Computed values

Within transition-state theory on r²SCAN+rVV10, Sn₁ on H-passivated diamond(111) (one H per top C atom) (remark: this method missed its lab check on barriers; the search for paths was incomplete; the prefactor is assumed, and may be tenfold off; only a scale, as the barrier is under 3 kT) is found to have an adatom hop rate per path along the easy diffusion direction at 25 °C of 1.9e+12 s⁻¹, an adatom hop rate per path along the easy diffusion direction at 100 °C of 3.1e+12 s⁻¹, an adatom hop rate per path along the easy diffusion direction at 250 °C of 5.6e+12 s⁻¹ and an adatom hop rate per path along the easy diffusion direction at 400 °C of 8.4e+12 s⁻¹.
Within transition-state theory on r²SCAN+rVV10 with PBEsol's prefactor, a single Au adatom on Pt(111) under 3% of biaxial tension (remark: not checked against measurements; the slab's magnetism may be an artefact) is found to have an adatom hop rate per path along the easy diffusion direction at 25 °C of 4.6e+07 s⁻¹, an adatom hop rate per path along the easy diffusion direction at 100 °C of 3.8e+08 s⁻¹, an adatom hop rate per path along the easy diffusion direction at 250 °C of 4.2e+09 s⁻¹ and an adatom hop rate per path along the easy diffusion direction at 400 °C of 1.6e+10 s⁻¹.
Within transition-state theory on r²SCAN+rVV10, a single Sn adatom on the Re(0001) surface (remark: this method missed its lab check on barriers) is found to have an adatom hop rate per path along the easy diffusion direction at 25 °C of 7.6e+09 s⁻¹, an adatom hop rate per path along the easy diffusion direction at 100 °C of 2.2e+10 s⁻¹ and an adatom hop rate per path along the easy diffusion direction at 250 °C of 7.6e+10 s⁻¹.
a single Ir adatom on Zn(0001) was studied in transition-state theory on PBEsol (remark: the same calculation in r2SCAN+rVV10 missed its lab check on barriers; the adatom is metastable, as it's lower once it enters or rearranges the surface; the adatom is partly embedded, or the surface buckles under it; the prefactor is assumed, and may be tenfold off), where its adatom hop rate per path along the easy diffusion direction at 25 °C equals 31 s⁻¹, its adatom hop rate per path along the easy diffusion direction at 100 °C equals 7200 s⁻¹, its adatom hop rate per path along the easy diffusion direction at 250 °C equals 3.9e+06 s⁻¹ and its adatom hop rate per path along the easy diffusion direction at 400 °C equals 1.4e+08 s⁻¹.
Within transition-state theory on rev-vdW-DF2 with r²SCAN+rVV10's prefactor, a single Cl adatom on bare ZrN(100) (remark: the same calculation in r2SCAN+rVV10 missed its lab check on barriers; the saddle is unconfirmed; the program warned about an electronic state) is found to have an adatom hop rate per path along the easy diffusion direction at 25 °C of 1.7e+09 s⁻¹, an adatom hop rate per path along the easy diffusion direction at 100 °C of 6.4e+09 s⁻¹ and an adatom hop rate per path along the easy diffusion direction at 250 °C of 3e+10 s⁻¹.
a single Ga adatom on monolayer WS2 was studied in transition-state theory on r²SCAN+rVV10 (remark: this method missed its lab check on barriers; only a scale, as the barrier is under 3 kT), where its adatom hop rate per path along the easy diffusion direction at 250 °C equals 1.2e+11 s⁻¹ and its adatom hop rate per path along the easy diffusion direction at 400 °C equals 2.2e+11 s⁻¹.
Within transition-state theory on rev-vdW-DF2 with r²SCAN+rVV10's prefactor, the Ni adatom on single-layer 1T-PtS2 (remark: the same calculation in r2SCAN+rVV10 missed its lab check on barriers) is found to have an adatom hop rate per path along the easy diffusion direction at 25 °C of 3.2e+07 s⁻¹, an adatom hop rate per path along the easy diffusion direction at 100 °C of 3.3e+08 s⁻¹, an adatom hop rate per path along the easy diffusion direction at 250 °C of 4.6e+09 s⁻¹ and an adatom hop rate per path along the easy diffusion direction at 400 °C of 2e+10 s⁻¹.
an isolated Sn adatom on clean β-Si3N4(0001) was studied in transition-state theory on rev-vdW-DF2 with r²SCAN+rVV10's prefactor (remark: the same calculation in r2SCAN+rVV10 missed its lab check on barriers; the surface is metastable, as it has a lower form), where its adatom hop rate per path along the easy diffusion direction at 25 °C equals 0.045 s⁻¹, its adatom hop rate per path along the easy diffusion direction at 100 °C equals 26 s⁻¹, its adatom hop rate per path along the easy diffusion direction at 250 °C equals 36000 s⁻¹ and its adatom hop rate per path along the easy diffusion direction at 400 °C equals 2e+06 s⁻¹.